{"compound": "short-circuited Ru(0001)/Pca2_1-HfO2(111)/Ru(0001) heterostructure", "system": "6 cation planes thick, hcp Ru strained to fit the film, abrupt single-domain model, polarization counted from cubic fluorite, with 1/2 N added for each outermost cation at its top interface, polarized toward the top interface", "method": "RPBE on r2SCAN+rVV10 geometries", "remark": "the same calculation in HSE06 missed its lab check", "electron Schottky barrier height with polarization pointing away from the interface [eV]": 2.01, "electron Schottky barrier height with polarization pointing toward the interface [eV]": 2.33, "Schottky barrier for holes ΦBp (P away from the contact) [eV]": 2.57, "hole Schottky barrier height with polarization pointing toward the interface [eV]": 2.25}
{"compound": "short-circuited Re(0001)/Pca2_1-ZrO2(001)/Re(0001) heterostructure", "system": "single-domain film of 8 cation planes, atomically sharp contacts to hcp rhenium strained to match it, polarization with respect to the cubic fluorite phase", "method": "PBEsol with a finer k-mesh on r2SCAN+rVV10 geometries", "remark": "the same calculation in HSE06 missed its lab check; the electrode is strained by up to 6.0%", "electron Schottky barrier height with polarization pointing toward the interface [eV]": 2.01, "hole Schottky barrier height with polarization pointing toward the interface [eV]": 1.86}